crystal	system	method	remark	²H C_Q [MHz]	η (EFG)
amorphous InGaZnO₄	H atom (neighbours Zn at 1.72 Å (which has 4 O), Ga at 1.77 Å (4 O); nearest O at 2.58 and 2.64 Å) at an O vacancy holding two H (charge +2; as one H on metal and a hydroxyl; the missing O was bonded to 2 Ga and 1 Zn; nearest metals Ga at 2.0 Å, Zn at 2.1 Å, Ga at 2.5 Å, Ga at 3.1 Å and In at 3.4 Å)	LAK on r²SCAN geometries	such values missed their lab check, which had only other elements; a learned potential made the glass	0.075	0.03